Calculated properties

HfZrO₄ (hafnium zirconium oxide) (Pc), v_O-Ga_Hf, an ordered alloy, in its lowest form at each charge by DD-r2SCAN (remark: not checked against measurements) → lowest principal elastic dipole moment at charge -1 and EF = Ev (positive sign: defect expands the lattice) -2.6 eV, intermediate principal value of the force dipole tensor (elastic dipole, positive for dilation of the crystal) in the -1 charge state, EF at the valence band top 0.5 eV, maximum eigenvalue of the elastic dipole tensor Pij for q = -1 and EF = E_VBM (positive = expansive) 5.1 eV